Calculated properties

rocksalt TaC (100) surface (space group Fm-3m) by DFT-r2SCAN => r2SCAN-calculated energy of nondissociative adsorption of H2 -0.09 eV